Simulation summary

Crystal	Symmetry	Case	Method	Remark	Substitution energy [eV]
In$_5$Al$_2$As$_4$Sb$_3$	Cm, No. 8	Ga$_{\mathrm{Al}}$ (next to 3 As and 1 Sb), substitution level 1/6	SOGGA11	doubtful: it includes the strain energy of another functional's geometry	0.63
La$_3$Pd$_2$Si$_2$N$_3$	I4/mmm, No. 139	Ga$_{\mathrm{Si}}$, substitution level 1/10	r2SCAN+SOC	-	0.79
TiCoSi	P31m, No. 157	Re$_{\mathrm{Si}}$ (next to 6 Co and 3 Ti), substitution level 1/9	DFT (LDA)	doubtful: it includes the strain energy of another functional's geometry	2.95
tetra-auricupride (AuCu)	-	vanadium on the Cu site, substitution level 1/16	DFT-r2SCAN	-	0.25
La$_5$Ru$_2$Sn	Fmmm, No. 69	Zr$_{\mathrm{La}}$ (4-fold site), substitution level 1/20	PET-OMAD-S (machine-learned potential)	-	0.46
InZnBr$_3$	P1, No. 1	Ag$_{\mathrm{Zn}}$ (site 1 of 2), substitution level 1/6	DFT-HSE06	doubtful: it includes the strain energy of another functional's geometry	2.23
beta-TeO$_3$	-	Ti$_{\mathrm{Te}}$, substitution level 1/8	MACE-MPA-0 (machine-learned potential)	-	-3.94
ZrPd$_2$Si$_2$	I4/mmm, No. 139	As$_{\mathrm{Si}}$, substitution level 1/10	DFT-HSE06	-	0.47
CoCuAl	F$\bar{4}$3m, No. 216	Zn$_{\mathrm{Cu}}$, substitution level 1/8	DFT-r2SCAN	doubtful	-1.64
WTiC$_2$	P31m, No. 157	Mn$_{\mathrm{Ti}}$ (3-fold site), substitution level 1/9	DFT-PBEsol	-	0.97
NbCrPt$_6$	P4/mmm, No. 123	Mo$_{\mathrm{Cr}}$, substitution level 1/4	DFT-r2SCAN	-	0.98
Au$_5$Ag$_4$In$_6$	Cm, No. 8	Zn$_{\mathrm{In}}$ (site 1 of 6), substitution level 1/18	DFT-HSE06	-	0.51